compound & symmetry & case & theory & remark & result \\
\hline
NaLi$_3$Be$_2$S$_4$ & Cm & at 8 gigapascals & DSH & - & theoretical energy band gap 5.97 eV \\
NaLi$_2$AuI$_4$ & I-42m & - & PBEsol & - & bulk elastic modulus 18 GPa \\
K$_4$SeTe & R-3m & - & PET-OMat-S (machine-learned potential) & without LO-TO splitting & highest Γ-point phonon frequency 122 cm-1 \\
ZnHgTe$_2$ & P3m1 & - & PET-OMAD-S (machine-learned potential) & - & orientation-averaged phonon thermal conductivity at 300 K 1.196 W m⁻¹ K⁻¹; κ$_{lat}$ ⊥ c at 300 K 1.384 W m⁻¹ K⁻¹; κ$_L$ along the c axis at 300 K 0.820 W m⁻¹ K⁻¹; κ$_l$,avg (300 K, no isotope scattering) 1.203 W m⁻¹ K⁻¹ \\